Calculated properties

Sr2AlNbO6 (Fm-3m), (311) surface; r²SCAN; surface energy: 1.39 J/m²
Mg2ZnO3 (P-3m1), temperature: 300; r²SCAN; lattice thermal conductivity along c at 300 K by the Boltzmann equation in r2SCAN: 8.82 W/(m K)
CuAu3Ga2Al2Te8 (P-4); r²SCAN; free path beyond which half of the heat is carried at 300 K by the Boltzmann equation in r2SCAN: 5.6 nm; mean lattice thermal conductivity with one isotope of each element at 300 K by the Boltzmann equation in r2SCAN: 0.39 W/(m K); share of the heat-carrying phonons' scattering that is by four-phonon collisions at 300 K by the Boltzmann equation in r2SCAN: 28.7 %
MoNb3Zr2B12 (P6/mmm), spin-orbit: if heavy; r²SCAN; logarithmic mean energy of the phonons that couple in r2SCAN, with any correction for spin-orbit coupling: 24.3 meV; London penetration depth without defects in r2SCAN, with any correction for spin-orbit coupling: 48 nm; coherence length without defects in r2SCAN, with any correction for spin-orbit coupling: 43 nm; spread of the superconducting gap over the Fermi surface in r2SCAN, with any correction for spin-orbit coupling: 54 %; product of λ and the phonons' mean square energy in r2SCAN, with any correction for spin-orbit coupling: 1282 meV²
perovskite MgNaH3; HSE06+D3; net moment: 0.00 μB per atom
MgGd2SiO6 (P21/c); HSE; theoretical band gap: 6.92 eV
PtNiCo (0 1 5) surface (Imm2); r²SCAN; surface energy: 2.10 J/m²
Ba2LaLuAl2O8 (P21), temperature: 600; Boltzmann equation in PET-MAD, on a structure that the potential relaxed and DFT didn't; mean lattice thermal conductivity at 600 K by the Boltzmann equation in a learned potential: 1.04 W/(m K); lattice thermal conductivity in its best direction at 600 K by the Boltzmann equation in a learned potential: 1.14 W/(m K); lattice thermal conductivity in its worst direction at 600 K by the Boltzmann equation in a learned potential: 0.98 W/(m K); ratio of the best direction's lattice thermal conductivity to the worst's at 600 K by the Boltzmann equation in a learned potential: 1.17; mean lattice thermal conductivity with one isotope of each element at 600 K by the Boltzmann equation in a learned potential: 1.04 W/(m K); mean width of the phonons, as a share of their frequency, at 600 K by the Boltzmann equation in a learned potential: 7.17 %